- V5Mo4Ru (P4/mmm): r²SCAN Drude plasma energy ħΩ_p 5.84 eV, root-mean-square Fermi velocity 5.80 ×10⁵ m/s, electrical resistivity times electron MFP 9.13 ×10⁻¹⁶ Ω m², smallest principal plasma frequency 4.92 eV, max. plasma freq. 6.25 eV, ρλ product along the best axis 8.09 ×10⁻¹⁶ Ω m²
- LaPdO3 (R-3c): r²SCAN real permittivity ε′ at 633 nm 0.17, imaginary permittivity ε″ at 633 nm 8.2
- CsPbGaF6 (P312): r²SCAN E_form -2.82 eV/atom
- Mg2ZrCo9 (R-3m): r²SCAN orbital-resolved DOS at EF for Zr 4d (eV⁻¹ per Zr atom) 0.97, orbital-resolved DOS at EF for Co 3d (eV⁻¹ per Co atom) 0.92
- Mn2NiPd6 (Fmmm): r²SCAN worst-axis ρ0λ 17.9 ×10⁻¹⁶ Ω m²
- FrKI2 (R-3m): HSE06 calculated electronic band gap 4.65 eV
- astatine iodide (AtI) (Cmcm): r2SCAN shifted to the HSE06 gap with spin–orbit coupling refractive index along the a axis at 589 nm 2.21, index of refraction along b at a wavelength of 589 nm 4.80, refractive index nc at 589 nm 6.64
- LaAuSn (P63mc): r²SCAN mean Bader basin volume V_Bader of La 22.9 Å^3, mean Bader basin volume V_Bader of Au 28.6 Å^3, mean Bader basin volume V_Bader of Sn 27.6 Å^3
- Sr6ZnIn3 (P21/m): r²SCAN D(EF) 0.39 per eV per atom
- La9MgIn2 (P4/mmm): r²SCAN Drude plasma energy ħΩ_p 2.95 eV, root-mean-square Fermi velocity 3.28 ×10⁵ m/s, electrical resistivity times electron MFP 20.3 ×10⁻¹⁶ Ω m², smallest principal plasma frequency 2.75 eV, max. plasma freq. 3.05 eV, ρλ product along the best axis 19.0 ×10⁻¹⁶ Ω m²
- Ni4Se3S (Pmn21): r²SCAN principal EFG component Vzz at the S site 3.06 ×10²¹ V/m², (Vxx − Vyy)/Vzz at the S site 0.66, S NQCC (absolute value) 5.13 MHz, highest-frequency S NQR line 2.75 MHz
- Ba2RuZn4 (I4/mmm): r²SCAN volume 28.9 Å³/atom
- wurtzite indium antimonide: r2SCAN+rVV10 electron effective mass m* 0.02 m_e; vs measured: InSb (F-43m): electron mass = 0.0136 m_e (300 K, density-of-states, per valley)
- Lu2Ni12As7 (P-6): r²SCAN average net Bader charge per Lu atom 1.70 e, average net Bader charge per Ni atom 0.03 e, average net Bader charge per As atom -0.54 e
- K2FeTeO6 (R-3m): r2SCAN+U maximum integrated spin magnetization within an atomic sphere 3.74 Bohr magnetons
- BaInCr2O8 (P-3): r2SCAN+U per-atom electron population of the occupied Ba(5p) states 5.9, occupied Ba 5p band center relative to the Fermi level -12.75 eV, per-atom electron population of the occupied In(5s) states 0.5, occupied In 5s band center relative to the Fermi level -7.71 eV, per-atom electron population of the occupied In(5p) states 0.6, occupied In 5p band center relative to the Fermi level -6.16 eV
- Sc5PtAg4 (P4/mmm): r²SCAN E_form -0.48 eV/atom
- Ca3Ag4Al4 (I-43m): r²SCAN Drude plasma energy ħΩ_p 2.93 eV, root-mean-square Fermi velocity 3.42 ×10⁵ m/s, electrical resistivity times electron MFP 21.1 ×10⁻¹⁶ Ω m²
- Nb13Au3 (Amm2): r²SCAN first-neighbor distance r(Nb–Nb) 2.76 Å, shortest Nb–Au bond length 2.77 Å
- BaAlB4O8(OH)·H2O (C2/c): r2SCAN with spin–orbit coupling energy separation of the spin-split valence bands 0.00 meV, VB spin-splitting coefficient α 0.00 eV Å, spin-splitting energy ΔE (CB) 0.00 meV, SOC-induced spin-splitting parameter α (conduction band) 0.00 eV Å
- CaFe2PN (Cmcm): r²SCAN per-atom electron population of the occupied Fe(3d) states 6.7, occupied Fe 3d band center relative to the Fermi level -3.05 eV, per-atom electron population of the occupied P(3p) states 4.2, occupied P 3p band center relative to the Fermi level -4.47 eV, per-atom electron population of the occupied N(2p) states 4.5, occupied N 2p band center relative to the Fermi level -3.88 eV
- K2PuCl5 (Pnma): r2SCAN+rVV10 energy offset ΔE to the next same-spin valence band 0.00 eV, absolute energy difference between the majority- and minority-spin VBMs 2.06 eV
- Y5PdSb2 (Pnma): r2SCAN+rVV10 net magnetization 0.15 Bohr magnetons per atom
- CaLa2Mg6 (P6/mmm): r²SCAN CIE L* 88, CIELAB a* (+ red, − green) -4, CIELAB yellow-blue coordinate b* 8, CIE 1976 a,b chroma 9
- Ni2RhCu (P4/mmm): HSE06 calculated electronic band gap 0.00 eV
- Al2TiBr8 (C2/c): r2SCAN+U+rVV10 B/G ratio 1.75, speed of longitudinal sound waves 2.42 km s⁻¹, shear sound velocity 1.38 km s⁻¹, Debye sound velocity vD 1.53 km s⁻¹, T_Debye 146 K, amorphous limit of the lattice thermal conductivity 0.29 W/(m·K)
- Zr3AgO (Cmcm): r²SCAN imaginary part of the interband dielectric function at 3 eV 11, imaginary part of the interband dielectric function at 5 eV 6.7
- NaClO4·2H2O (P-1): r2SCAN+rVV10 shear modulus G 5.6 GPa, modulus of elasticity 15.3 GPa, Poisson's ratio 0.37, D_calc 2.05 g/cm³, bulk modulus of elasticity 17.7 GPa, Ranganathan–Ostoja-Starzewski anisotropy index 3.0
- C5H6ClN3O (Pnma): r2SCAN with spin–orbit coupling energy separation of the spin-split valence bands 0.00 meV, VB spin-splitting coefficient α 0.00 eV Å, spin-splitting energy ΔE (CB) 0.00 meV, SOC-induced spin-splitting parameter α (conduction band) 0.00 eV Å
- Sr6Ga2Bi (Immm): r²SCAN mean Bader basin volume V_Bader of Sr 27.7 Å^3, mean Bader basin volume V_Bader of Ga 48.1 Å^3, mean Bader basin volume V_Bader of Bi 70.2 Å^3
- Tl2Pb(SeO4)2 (R-3m): r2SCAN+rVV10 bulk modulus 47 GPa
- TiNb2Rh9 (P4/mmm): r²SCAN per-atom electron population of the occupied Ti(3d) states 2.7, occupied Ti 3d band center relative to the Fermi level -2.40 eV, per-atom electron population of the occupied Nb(4d) states 4.0, occupied Nb 4d band center relative to the Fermi level -3.21 eV, per-atom electron population of the occupied Rh(4d) states 8.2, occupied Rh 4d band center relative to the Fermi level -2.96 eV